| Compound | Symmetry | Method | Result |
|---|---|---|---|
| MnAl₂Sb₂(PO₄)₆ | P2₁/c | r2SCAN+U shifted to the HSE06 gap | refractive index nb at 589 nm 1.64; refractive index (589 nm, 40° from c) 1.64; n(589 nm) at 39° from the a axis 1.65 |
| rubidium bismuth zinc sulfide (RbBiZnS₃) | P2₁/m | r2SCAN+rVV10 shifted to the HSE06 gap | refractive index (589 nm, 22° from c) 2.41; n(589 nm) at 37° from the a axis 2.69; refractive index nb at 589 nm 2.74 |
| CsNaSiS3 | P-1 | r2SCAN+rVV10 shifted to the HSE06 gap | n(589 nm) at 24° from the a axis 1.92; refractive index at 589 nm in a direction 43° from the b axis 2.02; refractive index at 589 nm in a direction 51° from the b axis 2.03 |
| sodium lithium iridium oxide (Na₂Li₂IrO₄) | C2/m | r2SCAN shifted to the HSE06 gap | refractive index at 589 nm in a direction 8° from the b axis 0.86; refractive index (589 nm, 8° from c) 1.83; refractive index n for 589 nm light polarised nearly normal to the b–c plane 1.94 |
| potassium sodium tin fluoride (KNaSn₂F₆) | R3 | r2SCAN shifted to the HSE06 gap | ordinary index no at 589 nm (E ⊥ c) 1.65; refractive index nc at 589 nm 1.62 |
| Tl2MoSCl5 | I4mm | r2SCAN+U+rVV10 shifted to the HSE06 gap | ordinary index no at 589 nm (E ⊥ c) 2.41; refractive index nc at 589 nm 3.06 |
| RbV2IO8 | C2/m | r2SCAN shifted to the HSE06 gap | n(589 nm) at 41° from the a axis 2.18; refractive index (589 nm, 36° from c) 2.30; refractive index nb at 589 nm 2.39 |
| scandium chromium hafnium sulfide (Sc₂CrHfS₆) | R3 | r2SCAN shifted to the HSE06 gap | ordinary index no at 589 nm (E ⊥ c) 2.65; refractive index nc at 589 nm 2.37 |
| Cs3ScTa2O8 | P-3m1 | r2SCAN shifted to the HSE06 gap | ordinary index no at 589 nm (E ⊥ c) 1.82; refractive index nc at 589 nm 1.83 |
| K₂Cd₂Ge₂O₇ | P3̄1m | r2SCAN shifted to the HSE06 gap | ordinary index no at 589 nm (E ⊥ c) 1.85; refractive index nc at 589 nm 1.81 |
| barium aluminum phosphide (Ba₃AlP₃) | P2₁/c | r2SCAN+rVV10 shifted to the HSE06 gap | refractive index (589 nm, 29° from c) 3.27; n(589 nm) at 39° from the a axis 3.59; refractive index nb at 589 nm 3.85 |
| Tl₂IrI₂Br₄ | C2/m | r2SCAN+rVV10 shifted to the HSE06 gap | refractive index (589 nm, 6° from c) 2.25; refractive index at 589 nm in a direction 31° from the b axis 2.47; n(589 nm) at 34° from the a axis 2.62 |
| rubidium indium gallium fluoride (Rb₂InGaF₆) | R3̄ | r2SCAN shifted to the HSE06 gap | ordinary index no at 589 nm (E ⊥ c) 1.65; refractive index nc at 589 nm 1.67 |
| radium mercury fluoride (Ra₂HgF₆) | Immm | r2SCAN shifted to the HSE06 gap | refractive index along the a axis at 589 nm 1.62; refractive index nb at 589 nm 1.61; refractive index nc at 589 nm 1.62 |
| Pd2PoO4 | I41/a | r2SCAN shifted to the HSE06 gap | ordinary index no at 589 nm (E ⊥ c) 3.56; refractive index nc at 589 nm 3.35 |
| Os₂OBr₈ | C2/m | r2SCAN+rVV10 shifted to the HSE06 gap | refractive index nb at 589 nm 2.80; refractive index approximately perpendicular to (001) at a wavelength of 589 nm 2.60; n(589 nm) at 9° from the a axis 2.77 |